Relaxed structures from a DFT study of these cases:
- C on O's site with added H near the interface of amorphous HfO2 on amorphous InGaZnO4
- C on O's site near the interface of amorphous HfO2 on amorphous InGaZnO4

They can include metastable forms and reference structures, such as a clean host or a free molecule. Learned potentials proposed many of the starting structures, and made any amorphous part.

A periodic cell (CGa20HHf40In20O159Zn20, charge +4, net moment 1 μB), relaxed in r2SCAN:
261
Lattice="11 0 0 0 11 0 0 0 26.3517" pbc="T T T"
O 7.909 0.869 0.031
O 6.082 8.276 0.271
O 4.47 5.596 0.373
O 5.261 10.937 0.415
H 7.308 3.089 0.691
O 3.451 8.174 0.706
Ga 1.027 4.357 0.786
O 0.07 7.202 0.782
In 9.573 2.223 0.898
Zn 5.161 1.867 1.08
C 10.798 6.081 1.064
O 0.84 9.907 1.629
O 0.736 2.622 1.707
O 7.729 9.722 1.667
In 9.79 9.294 1.77
In 1.861 0.824 1.876
O 7.33 5.525 1.875
Zn 7.033 7.554 1.881
In 4.765 9.53 1.88
Zn 7.359 0.624 2.073
O 6.683 2.556 2.084
In 3.64 6.479 2.086
O 2.027 5.061 2.192
O 3.636 1.964 2.296
Ga 9.188 5.601 2.535
O 8.879 7.507 2.536
O 9.41 3.728 2.62
O 9.212 1.061 2.799
Zn 6.212 4.253 2.927
O 5.251 7.718 2.92
Zn 3.137 3.628 3.007
O 1.948 7.501 3.041
O 3.084 10.338 2.962
O 5.849 10.925 3.216
Ga 1.543 9.224 3.485
O 4.517 4.926 3.576
In 0.195 3.079 3.707
Zn 4.166 0.809 3.904
Zn 8.26 2.562 3.884
O 10.499 9.32 3.867
O 10.516 5.922 3.993
Ga 1.366 5.956 3.959
O 1.056 1.029 4.08
O 1.776 4.095 4.526
O 7.711 6.024 4.638
In 10.086 0.266 4.669
In 9.222 7.638 4.662
In 5.853 7.168 4.816
Ga 6.714 10.379 4.758
O 6.772 3.286 4.91
O 7.303 8.697 4.973
O 9.961 2.608 5.284
O 2.698 6.345 5.287
O 1.95 9.348 5.343
O 8.045 0.55 5.361
O 3.651 2.147 5.374
In 3.582 4.462 5.721
O 5.288 0.025 5.756
Ga 7.221 4.783 5.898
Zn 5.48 2.071 5.981
In 1.926 0.644 6.059
O 5.517 5.569 6.239
Ga 2.769 7.912 6.197
O 4.628 8.26 6.469
O 10.948 10.786 6.534
O 9.85 7.613 6.636
Ga 10.578 3.152 6.957
Zn 0.301 8.87 6.985
Ga 7.922 0.994 7.184
Ga 4.73 10.023 7.196
O 8.253 4.868 7.419
O 0.006 4.854 7.463
O 0.979 2.003 7.557
O 6.502 2.123 7.592
O 3.017 10.598 7.586
O 3.142 4.432 7.734
Ga 9.643 6.131 7.676
Zn 5.466 6.891 7.728
O 1.786 7.603 7.709
O 9.226 2.225 7.877
Zn 1.68 5.685 8.17
O 8.588 10.622 8.177
In 10.486 0.513 8.59
O 7.15 7.243 8.613
O 5.837 10.383 8.56
O 0.492 9.61 8.916
In 7.722 3.45 8.96
Zn 2.069 2.354 9.088
In 7.523 9.177 9.176
Ga 2.334 9.944 9.226
Zn 5.495 1.234 9.317
O 4.475 6.4 9.271
Ga 4.152 4.489 9.378
O 10.179 6.703 9.402
O 3.987 2.596 9.503
O 3.639 8.882 9.95
O 6.07 4.46 10.032
Ga 10.824 8.371 10.14
O 2.093 0.457 10.194
O 2.359 5.409 10.168
O 7.112 1.89 10.253
O 10.066 1.069 10.54
In 6.32 6.599 10.531
Ga 3.115 7.137 10.544
O 8.89 3.985 10.646
O 9.196 9.1 10.637
Ga 9.588 5.683 10.839
O 1.401 2.738 10.909
O 6.431 8.795 10.993
O 5.01 0.525 11.134
O 1.371 7.945 11.071
Ga 4.823 9.73 11.168
In 8.254 0.575 11.356
In 3.406 1.78 11.489
Zn 0.67 0.618 11.583
O 8.144 6.471 11.64
Zn 6.78 3.331 11.696
Ga 1.72 4.371 11.662
O 10.96 5.123 11.922
O 4.55 6.747 11.876
O 3.59 3.89 12.014
In 9.819 3.169 12.419
In 8.581 8.458 12.591
O 0.267 9.962 12.583
Ga 4.495 5.194 12.845
O 4.16 9.331 12.823
O 7.913 2.135 12.889
Ga 1.047 8.334 12.963
O 8.102 10.504 13.093
O 10.816 1.583 13.246
O 6.236 4.539 13.157
O 2.686 1.003 13.288
O 10.387 7.452 13.327
O 1.992 6.695 13.429
Zn 5.493 8.17 13.472
O 1.299 3.94 13.569
Zn 7.794 5.804 13.707
O 7.211 7.628 13.873
O 9.386 4.567 14.013
Zn 10.292 10.746 13.989
Hf 0.225 5.696 14.099
Zn 3.262 10.32 14.166
Hf 1.479 2.134 14.428
Hf 7.5 0.992 14.659
O 4.256 5.492 14.671
O 1.847 8.857 14.74
O 5.729 2.275 15.045
Hf 2.991 7.103 15.226
Hf 5.707 4.255 15.347
O 4.714 8.183 15.309
O 9.051 10.933 15.469
O 0.726 0.339 15.571
O 6.131 10.846 15.691
O 8.505 2.388 15.795
O 2.94 2.622 15.807
O 7.353 5.273 15.765
O 1.656 5.626 15.82
O 0.179 2.843 15.922
O 10.217 6.038 15.903
O 3.414 10.713 16.079
Hf 9.204 4.301 16.213
Hf 4.561 1.288 16.463
Hf 10.102 1.212 16.656
Hf 5.846 9.072 16.69
Hf 1.345 9.72 16.687
O 7.551 8.125 16.9
O 2.435 7.832 17.099
O 10.83 8.287 17.143
O 5.374 4.26 17.275
Hf 1.784 3.367 17.407
Hf 0.616 6.42 17.408
O 10.869 4.343 17.682
O 5.129 7.41 17.867
O 10.451 10.617 17.914
O 5.891 1.461 17.996
O 8.313 4.647 18.039
Hf 6.804 6.151 18.043
Hf 9.064 8.817 18.103
O 3.517 2.291 18.215
O 9.412 2.044 18.424
O 2.241 10.199 18.375
O 1.095 1.884 18.499
O 2.121 5.152 18.515
O 5.137 9.917 18.495
O 7.983 10.448 18.622
Hf 3.644 8.455 18.939
Hf 5.28 3.207 19.047
O 8.15 7.225 19.151
O 10.58 6.138 19.336
Hf 9.771 3.918 19.361
Hf 2.602 0.874 19.56
O 5.856 5.289 19.593
O 1.756 7.728 19.593
Hf 6.311 0.236 19.704
Hf 9.617 0.462 19.699
O 10.018 8.898 20.046
O 6.895 2.51 20.123
O 4.585 1.276 20.326
Hf 1.365 5.726 20.301
O 0.501 3.951 20.631
O 4.323 7.581 20.641
O 3.019 9.934 20.58
O 0.43 0.196 20.675
O 4.148 3.802 20.661
O 8.773 4.92 20.828
Hf 0.984 9.091 20.844
Hf 9.261 7 20.911
O 8.104 0.108 21.018
O 9.547 2.316 20.971
O 2.304 1.955 21.299
Hf 4.702 5.618 21.351
O 5.883 10.027 21.437
Hf 7.628 3.44 21.723
O 0.275 7.123 21.674
O 7.654 8.032 21.746
Hf 0.419 2.228 21.817
O 2.62 5.862 21.874
Hf 4.146 2.324 22.213
O 6.539 5.18 22.152
Hf 4.141 9.31 22.231
O 2.122 8.733 22.544
Hf 7.634 9.954 22.566
O 6.218 2.292 22.824
O 4.038 0.252 22.887
O 9.031 6.329 23.047
O 4.277 4.271 23.12
O 9.705 9.231 23.07
O 5.109 7.617 23.19
Hf 7.011 6.776 23.298
Hf 1.737 6.944 23.307
O 0.661 0.884 23.448
O 0.413 3.454 23.461
O 8.491 3.351 23.63
O 8.634 0.494 23.796
O 3.164 2.2 24.146
Hf 9.887 4.681 24.337
O 0.203 6.249 24.369
O 7.585 8.502 24.369
Hf 10.367 10.708 24.406
O 6.29 10.937 24.376
Hf 7.26 1.924 24.627
O 3.087 6.286 24.639
Hf 9.743 7.775 24.589
O 3.814 9.34 24.727
O 0.584 8.879 24.778
Hf 4.233 0.42 24.876
O 6.02 5.834 24.868
Hf 1.236 2.225 24.971
Hf 4.098 4.267 25.082
Hf 4.62 7.4 25.37
O 5.311 2.463 25.526
O 8.893 6.08 25.545
O 10.797 1.019 25.926
O 10.665 3.651 25.924
O 2.307 3.768 25.937
O 9.346 9.382 25.945
Hf 7.241 9.884 25.966
O 2.45 0.506 26.09
O 7.823 3.373 26.216
In 1.991 9.355 26.182
Zn 7.234 5.317 26.305

A periodic cell (CGa20HHf40In20O159Zn20, charge +4, net moment 1 μB), relaxed in r2SCAN:
261
Lattice="11 0 0 0 11 0 0 0 26.3517" pbc="T T T"
O 7.891 0.948 0.064
O 6.106 8.326 0.189
O 5.334 0.038 0.449
O 4.543 5.659 0.381
In 9.619 2.127 0.725
Ga 1.172 4.331 0.732
O 0.264 7.193 0.739
O 3.48 8.193 0.756
C 10.939 6.071 0.934
Zn 5.429 1.999 1.101
O 7.645 9.704 1.667
O 0.875 9.941 1.667
O 0.833 2.735 1.83
O 7.383 5.511 1.775
Zn 7.095 7.569 1.785
In 9.772 9.514 1.804
In 1.914 0.896 1.851
In 4.846 9.578 1.853
Zn 7.446 0.603 2.138
O 2.17 5.099 2.121
In 3.762 6.53 2.12
O 3.775 2.023 2.225
Ga 9.266 5.622 2.187
H 8.297 3.345 2.256
O 9.267 3.632 2.276
O 9.441 0.71 2.542
O 6.93 2.541 2.482
O 8.979 7.507 2.458
O 5.37 7.759 2.845
O 3.117 10.377 2.895
Zn 3.235 3.65 2.973
Zn 6.391 4.398 3.091
O 1.91 7.516 3.073
O 5.841 10.923 3.364
Ga 1.559 9.271 3.452
O 4.615 4.891 3.572
O 10.537 5.483 3.686
Ga 1.321 5.926 3.67
Zn 4.172 0.855 3.812
In 0.215 3.23 3.763
O 10.526 9.253 3.891
O 1.055 1.158 4.108
Zn 8.017 2.373 4.311
In 10.165 0.25 4.569
O 1.906 4.349 4.574
O 7.598 5.98 4.57
In 9.098 7.597 4.567
In 5.707 7.23 4.84
Ga 6.762 10.368 4.841
O 3.537 6.788 4.997
O 7.275 8.663 4.972
O 8.141 0.605 5.248
O 9.859 2.729 5.198
O 6.606 3.353 5.171
O 2.055 9.482 5.281
O 3.62 1.849 5.37
In 3.725 4.803 5.666
Ga 7.21 4.882 6.001
In 1.933 0.638 6.064
Ga 2.931 8.081 6.13
Zn 5.273 2.174 6.197
O 5.866 0.119 6.28
O 5.599 5.705 6.4
O 9.882 7.494 6.468
O 10.938 10.718 6.464
O 4.718 8.492 6.656
Zn 0.308 8.797 6.859
Ga 10.46 3.111 6.961
Ga 7.632 0.93 7.157
O 0.011 4.792 7.436
O 1.746 7.466 7.367
O 0.875 1.971 7.544
O 8.3 4.882 7.464
Ga 4.807 10.155 7.471
O 3.212 4.494 7.617
Ga 9.701 6.114 7.646
O 3.043 10.673 7.641
O 6.377 2.217 7.752
O 9.078 2.151 7.776
Zn 5.474 7.054 7.819
O 8.426 10.533 8.026
Zn 1.679 5.639 8.123
In 10.34 0.407 8.431
O 7.153 7.282 8.714
O 0.505 9.542 8.829
In 7.715 3.454 8.987
O 5.715 10.431 9.003
Zn 1.902 2.319 9.14
Ga 2.295 10.01 9.249
Ga 4.124 4.536 9.328
O 4.439 6.445 9.294
In 7.504 9.205 9.31
O 10.194 6.713 9.358
Zn 5.415 1.395 9.488
O 3.837 2.677 9.537
O 6.022 4.472 10.046
O 3.581 8.918 9.953
O 2.313 5.428 10.112
Ga 10.823 8.376 10.121
O 2.038 0.503 10.225
O 7.104 1.939 10.318
O 10.043 0.947 10.386
O 8.941 3.992 10.622
In 6.278 6.594 10.588
Ga 3.087 7.165 10.565
O 9.203 9.076 10.646
Ga 9.551 5.719 10.804
O 1.262 2.792 10.938
O 1.341 7.947 11.082
O 6.394 8.786 11.107
Ga 4.822 9.842 11.109
O 4.934 0.661 11.291
In 8.3 0.665 11.391
Zn 0.576 0.616 11.566
In 3.283 1.858 11.554
Ga 1.623 4.441 11.649
Zn 6.721 3.344 11.738
O 8.121 6.475 11.656
O 10.915 5.247 11.935
O 4.488 6.76 11.897
O 3.428 3.942 12.117
In 9.81 3.269 12.491
In 8.537 8.468 12.604
O 0.208 9.958 12.57
O 4.112 9.385 12.761
O 7.898 2.192 12.903
Ga 4.411 5.226 12.882
Ga 1.009 8.346 12.975
O 8.026 10.521 13.053
O 10.69 1.552 13.195
O 6.167 4.574 13.155
O 2.55 1.015 13.304
O 1.95 6.69 13.427
O 10.337 7.51 13.403
Zn 5.45 8.238 13.419
O 1.073 3.918 13.588
Zn 7.722 5.84 13.765
O 7.153 7.655 13.893
Zn 10.217 10.715 13.982
O 9.293 4.629 14.054
Hf 0.16 5.748 14.146
Zn 3.235 10.345 14.131
Hf 1.344 2.116 14.453
Hf 7.393 0.984 14.614
O 4.213 5.492 14.711
O 1.821 8.866 14.728
O 5.621 2.236 14.935
Hf 2.968 7.125 15.222
Hf 5.65 4.214 15.336
O 4.681 8.216 15.278
O 8.924 10.883 15.434
O 0.614 0.324 15.542
O 6.051 10.835 15.68
O 8.368 2.375 15.765
O 2.787 2.598 15.823
O 1.597 5.672 15.802
O 0.017 2.8 15.948
O 7.251 5.265 15.877
O 10.149 6.024 15.961
O 3.319 10.757 16.046
Hf 9.176 4.255 16.244
Hf 4.497 1.312 16.444
Hf 9.951 1.156 16.612
Hf 5.853 9.044 16.669
Hf 1.337 9.745 16.674
O 7.566 8.109 16.911
O 2.435 7.84 17.098
O 10.832 8.284 17.137
O 5.129 3.933 17.169
Hf 0.603 6.417 17.424
Hf 1.733 3.317 17.471
O 10.874 4.339 17.679
O 5.133 7.355 17.82
O 10.454 10.614 17.889
O 5.833 1.368 17.982
Hf 6.86 6.164 18.033
O 8.316 4.617 18.061
Hf 9.083 8.807 18.116
O 3.43 2.176 18.228
O 9.35 2.038 18.357
O 2.241 10.204 18.362
O 2.117 5.118 18.522
O 5.154 9.839 18.493
O 8.003 10.446 18.613
O 1.01 1.945 18.688
Hf 3.644 8.416 18.911
Hf 5.225 3.103 19.027
O 8.154 7.213 19.159
O 10.58 6.117 19.338
Hf 9.81 3.878 19.356
O 5.827 5.177 19.484
Hf 2.553 0.827 19.613
O 1.748 7.706 19.59
Hf 6.322 0.194 19.696
Hf 9.653 0.478 19.675
O 10.03 8.846 20.038
O 6.874 2.41 20.086
O 4.565 1.22 20.333
Hf 1.369 5.721 20.314
O 4.121 3.739 20.646
O 4.34 7.521 20.607
O 3.012 9.876 20.572
O 0.456 0.132 20.672
O 0.489 3.977 20.694
O 8.762 4.904 20.779
O 9.595 2.276 20.863
Hf 9.274 6.953 20.921
Hf 0.976 9.047 20.875
O 8.158 0.079 21.016
Hf 4.67 5.553 21.295
O 2.299 1.931 21.365
O 5.915 9.995 21.43
Hf 7.576 3.462 21.629
O 0.263 7.081 21.687
O 7.681 8.011 21.732
Hf 0.409 2.239 21.831
O 2.621 5.844 21.887
O 6.511 5.205 22.088
Hf 4.16 2.275 22.223
Hf 4.145 9.276 22.2
Hf 7.683 9.928 22.549
O 2.137 8.668 22.562
O 6.23 2.313 22.828
O 4.056 0.189 22.884
O 9.759 9.187 23.047
O 4.281 4.247 23.097
O 8.976 6.253 23.114
O 5.108 7.664 23.232
O 8.632 3.232 23.326
Hf 6.983 6.79 23.268
O 0.72 0.838 23.43
Hf 1.707 6.881 23.353
O 0.43 3.402 23.488
O 8.675 0.427 23.861
O 3.312 2.142 24.196
O 7.63 8.496 24.346
O 0.157 6.152 24.379
Hf 10.447 10.631 24.37
O 6.304 10.953 24.385
Hf 9.768 4.538 24.454
Hf 7.368 1.99 24.56
Hf 9.741 7.699 24.619
O 3.093 6.28 24.659
O 6.035 5.79 24.831
O 0.612 8.802 24.8
O 3.794 9.341 24.799
Hf 4.274 0.336 24.89
Hf 1.329 2.192 24.935
Hf 4.217 4.276 25.073
Hf 4.627 7.399 25.39
O 5.546 2.702 25.616
O 8.302 3.479 25.742
O 8.93 6.112 25.675
O 10.915 0.947 25.907
O 10.878 3.566 25.922
Hf 7.294 9.924 25.928
O 2.467 3.691 25.955
O 9.377 9.398 25.967
O 2.497 0.486 26.119
Zn 7.241 5.119 26.227
In 1.989 9.342 26.229

A periodic cell (CGa20HHf40In20O159Zn20, net moment 1 μB), relaxed in r2SCAN:
261
Lattice="11 0 0 0 11 0 0 0 26.3517" pbc="T T T"
In 1.832 9.255 0.03
O 6.084 8.3 0.131
O 4.403 5.638 0.404
H 9.73 6.015 0.437
O 5.284 10.963 0.362
O 3.453 8.171 0.668
Ga 0.989 4.477 0.764
C 10.76 6.04 0.791
In 9.466 2.316 0.913
Zn 5.264 1.931 0.998
O 0.177 7.3 1.177
O 7.712 9.716 1.586
O 0.738 10.037 1.635
Zn 6.997 7.526 1.72
In 1.788 0.972 1.805
O 7.126 5.456 1.806
In 9.776 9.22 1.755
In 4.801 9.533 1.822
O 0.723 2.836 1.89
Zn 7.377 0.546 2.136
O 3.642 2.074 2.117
O 6.71 2.387 2.199
O 1.994 5.266 2.241
In 3.752 6.479 2.235
O 8.775 7.441 2.516
O 9.253 1.035 2.682
O 9.257 3.782 2.685
O 3.157 10.439 2.721
Ga 8.75 5.563 2.822
O 5.353 7.753 2.838
Zn 6.167 4.05 2.924
Ga 0.861 6.66 2.869
Zn 3.028 3.625 3.027
O 2.123 7.873 3.129
O 5.84 10.827 3.353
O 4.552 4.822 3.505
Ga 1.611 9.612 3.574
Zn 4.182 0.878 3.671
In 0.167 3.772 3.781
Zn 8.274 2.438 3.911
O 10.539 5.914 3.871
O 10.438 9.272 3.863
O 1.202 0.557 3.963
O 7.837 5.937 4.531
In 10.192 0.345 4.569
O 2.016 3.839 4.683
In 9.172 7.736 4.691
In 5.737 7.212 4.832
Ga 6.802 10.377 4.847
O 6.804 3.258 4.951
O 3.623 6.736 5.011
O 7.277 8.645 5.024
O 8.173 0.626 5.229
O 10.191 2.605 5.188
O 3.737 1.663 5.349
O 2.111 9.443 5.425
In 3.683 4.721 5.623
Ga 7.311 4.764 5.882
In 2.018 0.622 6.08
Zn 5.413 2.155 6.052
Ga 2.99 7.993 6.152
O 5.954 0.087 6.329
O 5.721 5.623 6.301
O 10.986 10.758 6.479
O 9.924 7.6 6.61
O 4.771 8.443 6.708
Ga 10.651 3.072 6.935
Zn 0.432 8.844 6.874
Ga 7.746 0.978 7.083
O 0.092 4.788 7.434
O 8.354 4.901 7.399
O 1.835 7.469 7.468
Ga 4.87 10.127 7.48
O 1.004 1.934 7.627
Ga 9.774 6.105 7.632
O 6.47 2.265 7.675
O 3.292 4.505 7.652
O 3.138 10.716 7.718
O 9.199 2.186 7.757
Zn 5.588 6.946 7.761
Zn 1.752 5.626 8.125
O 8.48 10.604 8.071
In 10.405 0.438 8.459
O 7.232 7.269 8.717
In 7.806 3.475 8.922
O 0.59 9.577 8.875
O 5.749 10.402 9.056
Zn 2.034 2.286 9.186
Ga 4.212 4.53 9.321
O 4.534 6.447 9.295
In 7.585 9.201 9.274
Ga 2.386 10.009 9.276
Zn 5.508 1.389 9.431
O 10.286 6.676 9.373
O 3.945 2.662 9.585
O 3.655 8.904 10.005
O 6.098 4.479 10.068
Ga 10.906 8.347 10.096
O 2.418 5.406 10.169
O 2.175 0.468 10.329
O 7.175 1.973 10.271
O 10.074 0.97 10.447
O 9.005 3.984 10.612
In 6.355 6.598 10.573
Ga 3.167 7.153 10.563
O 9.287 9.049 10.644
Ga 9.64 5.7 10.808
O 1.351 2.751 10.989
O 1.405 7.923 11.102
O 6.507 8.778 11.132
Ga 4.934 9.851 11.088
In 8.262 0.613 11.345
O 5.112 0.668 11.337
Zn 0.636 0.621 11.56
In 3.422 1.818 11.592
Zn 6.769 3.345 11.701
Ga 1.722 4.406 11.672
O 8.197 6.436 11.669
O 10.997 5.202 11.948
O 4.569 6.753 11.923
O 3.524 3.899 12.168
In 9.848 3.215 12.434
In 8.578 8.451 12.574
O 0.318 9.988 12.618
O 4.211 9.406 12.759
O 7.92 2.163 12.901
Ga 4.494 5.211 12.888
Ga 1.06 8.344 12.971
O 8.16 10.523 13.091
O 10.777 1.575 13.246
O 6.231 4.54 13.189
O 2.693 1.031 13.379
O 10.4 7.495 13.389
Zn 5.505 8.207 13.403
O 2.009 6.698 13.464
O 1.214 3.938 13.62
Zn 7.798 5.816 13.72
O 7.212 7.635 13.878
Zn 10.218 10.736 13.948
O 9.387 4.591 14.031
Hf 0.224 5.728 14.131
Zn 3.295 10.31 14.136
Hf 1.427 2.13 14.449
Hf 7.463 1.006 14.637
O 4.264 5.496 14.725
O 1.867 8.863 14.752
O 5.685 2.279 15.047
Hf 3.003 7.116 15.249
O 4.719 8.203 15.274
Hf 5.716 4.256 15.367
O 8.993 10.925 15.467
O 0.691 0.347 15.579
O 6.094 10.854 15.677
O 8.452 2.397 15.77
O 2.882 2.624 15.844
O 7.351 5.277 15.778
O 1.652 5.649 15.85
O 10.206 6.048 15.935
O 0.118 2.835 15.954
O 3.387 10.709 16.067
Hf 9.211 4.295 16.223
Hf 4.513 1.292 16.461
Hf 10.041 1.195 16.635
Hf 5.843 9.073 16.678
Hf 1.352 9.745 16.679
O 7.56 8.172 16.864
O 2.447 7.856 17.118
O 10.834 8.306 17.14
O 5.366 4.257 17.299
Hf 1.754 3.373 17.448
Hf 0.613 6.442 17.442
O 10.874 4.364 17.685
O 5.127 7.403 17.856
O 10.447 10.629 17.903
O 5.826 1.449 17.987
O 8.312 4.636 18.027
Hf 6.773 6.119 18.076
Hf 9.052 8.831 18.095
O 3.469 2.298 18.24
O 9.371 2.048 18.372
O 2.25 10.246 18.36
O 2.114 5.158 18.547
O 5.135 9.902 18.494
O 1.049 1.944 18.602
O 7.97 10.466 18.599
Hf 3.625 8.475 18.945
Hf 5.225 3.2 19.073
O 8.114 7.238 19.12
O 10.571 6.152 19.328
Hf 9.788 3.903 19.354
Hf 2.561 0.875 19.62
O 5.859 5.273 19.635
O 1.721 7.75 19.583
Hf 6.295 0.245 19.709
Hf 9.622 0.478 19.687
O 9.987 8.908 20.034
O 6.866 2.457 20.067
O 4.548 1.278 20.332
Hf 1.353 5.762 20.342
O 4.288 7.578 20.632
O 2.99 9.919 20.586
O 0.44 0.175 20.664
O 4.16 3.818 20.715
O 0.467 4.007 20.681
O 8.703 4.911 20.724
O 9.581 2.294 20.873
Hf 9.215 6.986 20.9
Hf 0.948 9.087 20.879
O 8.095 0.117 20.989
O 2.27 1.992 21.339
O 5.86 10.02 21.43
Hf 4.675 5.66 21.461
Hf 7.549 3.481 21.644
O 0.241 7.132 21.667
O 7.636 8.014 21.745
Hf 0.382 2.267 21.852
O 2.578 5.908 21.925
O 6.528 5.178 22.199
Hf 4.125 2.327 22.264
Hf 4.123 9.251 22.259
O 2.099 8.701 22.548
Hf 7.62 9.918 22.526
O 6.186 2.335 22.79
O 3.988 0.233 22.851
O 9.028 6.295 22.9
O 9.77 9.225 23.021
O 4.203 4.277 23.142
O 5.102 7.477 23.132
O 8.594 3.234 23.347
O 0.648 0.882 23.441
Hf 7.063 6.705 23.436
Hf 1.615 6.946 23.396
O 0.384 3.449 23.485
O 8.647 0.436 23.805
O 3.222 2.175 24.222
O 6.26 0.016 24.339
O 7.553 8.6 24.263
O 0.041 6.182 24.401
Hf 10.381 10.704 24.433
Hf 9.685 4.542 24.465
Hf 9.698 7.771 24.491
Hf 7.306 1.988 24.584
O 3.897 9.283 24.58
O 2.979 6.298 24.662
O 0.609 8.761 24.781
Hf 4.179 0.291 24.853
O 5.864 5.724 24.857
Hf 1.222 2.237 24.987
Hf 4.098 4.263 25.125
O 8.44 6.192 25.192
Hf 4.559 7.361 25.371
O 5.476 2.708 25.547
O 8.218 3.53 25.784
O 10.801 1.016 25.944
O 10.739 3.556 25.902
O 9.343 9.348 25.888
Hf 7.242 9.958 25.895
O 2.41 0.391 26.041
O 2.31 3.747 26.006
O 7.879 0.944 26.326
Zn 7.061 5.058 26.293
